Simulation summary

formula; space group; functional; result
CdAg2GeS4; Pna21, orthorhombic; r2SCAN meta-GGA; volume per atom 23 Å^3/atom
InMgAgF6; P42nm, tetragonal; r2SCAN meta-GGA; "conduction-band Fröhlich electron–phonon coupling constant 3.41; polaronic binding energy of a conduction electron 162 meV; polaronic electron mass 1.1 m_0; hole Fröhlich coupling constant 13.3; effective LO phonon energy ħω_LO 45 meV"
PdCo2Te4; Fd-3m, cubic; PBEsol + spin-orbit coupling; "λ_ep 0.26; relative contribution of the three lowest phonon branches to λ 21 %; superconducting transition temperature 0.00 K; anisotropic superconducting transition temperature 0.00 K; Sommerfeld constant γ including the electron-phonon factor (1 + λ) 7.2 mJ/(K² mol of formula units); density of states at the Fermi level for both spins 0.35 per eV per atom"
Mg7SiN6; Ibam, orthorhombic; r2SCAN meta-GGA; "highest lattice vibrational frequency 921 cm-1; highest Γ-point LO phonon wavenumber 921 cm-1; average phonon frequency 414 cm-1; Θ_D from the first moment of the phonon DOS 794 K; largest phonon band gap 125 cm-1; zero-point energy 77.0 meV atom⁻¹"